Calculated properties

Task: estimate the r2SCAN result for Co2 Hf3 Rh1 (Cmmm, no. 65).
Answer: absolute local spin moment on Co including SOC 1.55 μ_B, absolute local spin moment on Rh including SOC 0.22 μ_B and spin contribution to the total magnetic moment with SOC 2.63 μB per formula unit

Q: What does r²SCAN+U give for Br5 Pu1 Tl1 (C2/c, no. 15)?
A: The absolute local spin moment on Pu including SOC is 3.83 μ_B.

Task: estimate the r²SCAN+rVV10 result for Mn2 Ta1 Te6 (C2/m, no. 12).
Answer: absolute local spin moment on Mn including SOC 3.80 μ_B, absolute local spin moment on Ta including SOC 0.29 μ_B and spin contribution to the total magnetic moment with SOC 7.16 μB per formula unit

Task: estimate the r²SCAN+U+rVV10 result for Br6 Cu1 Mn1 Tl1 (P312, no. 149).
Answer: absolute local spin moment on Cu including SOC 0.19 μ_B, absolute local spin moment on Mn including SOC 4.51 μ_B and spin contribution to the total magnetic moment with SOC 5.09 μB per formula unit

Task: estimate the r²SCAN+U+rVV10 result for Br6 Cs1 Na1 W1 (P-31c, no. 163).
Answer: absolute local spin moment on W including SOC 1.36 μ_B and spin contribution to the total magnetic moment with SOC 1.94 μB per formula unit

Task: estimate the r2SCAN result for Au1 Cr1 Pt2 (P4/mmm, no. 123).
Answer: absolute local spin moment on Cr including SOC 3.36 μ_B and spin contribution to the total magnetic moment with SOC 3.39 μB per formula unit

Task: estimate the r2SCAN result for Ga2 Ir1 Ni2 Rh1 Ti2 (P-4m2, no. 115).
Answer: absolute local spin moment on Ni including SOC 0.67 μ_B

Q: What does r²SCAN+U give for Cl11 Nb3 Tl1 V1 (Pnma, no. 62)?
A: The absolute local spin moment on Nb including SOC is 0.18 μ_B and the absolute local spin moment on V including SOC is 2.45 μ_B.

Q: What does r²SCAN+rVV10 give for Ag2 Mn1 Sn1 Te4 (I-42m, no. 121)?
A: The absolute local spin moment on Mn including SOC is 4.35 μ_B.

Task: estimate the r2SCAN result for Cr2 V1 W1 (F-43m, no. 216).
Answer: absolute local spin moment on V including SOC 0.92 μ_B and absolute local spin moment on W including SOC 0.41 μ_B

Task: estimate the r2SCAN result for Au5 Mn1 Sb1 (P4/mmm, no. 123).
Answer: absolute local spin moment on Mn including SOC 4.36 μ_B

Q: What does r2SCAN give for TiFeSn (Pnma)?
A: The absolute local spin moment on Ti including SOC is 0.48 μ_B and the absolute local spin moment on Fe including SOC is 2.61 μ_B.

Task: estimate the r²SCAN+rVV10 result for Cs3 Np1 Te6 Y2 (C2/m, no. 12).
Answer: absolute local spin moment on Np including SOC 3.71 μ_B

Q: What does r²SCAN+rVV10 give for Ge1 K2 Np1 Te4 (P2/m, no. 10)?
A: The absolute local spin moment on Np including SOC is 3.11 μ_B.

Task: estimate the r²SCAN+U result for F6 Np1 Tl2 (P4<sub>2</sub>/mnm, no. 136).
Answer: absolute local spin moment on Np including SOC 2.46 μ_B and spin contribution to the total magnetic moment with SOC 2.87 μB per formula unit

Task: estimate the r2SCAN result for F8 Pu2 Zn1 (C2/m, no. 12).
Answer: absolute local spin moment on Pu including SOC 4.18 μ_B